DFT results

CoCr2Se4 (cobalt chromium selenide) (C2/m), (001)-oriented surface, 16.3 Å thick layer by HSE (remark: doubtful: it includes the strain energy of another functional's geometry) => specific surface energy 1.27 J/m^2
ZnB2C8N8 (P-3m1), two-dimensional (2D) nanosheet, 2L by HSE06+D3 => cleaving energy 0.36 J/m^2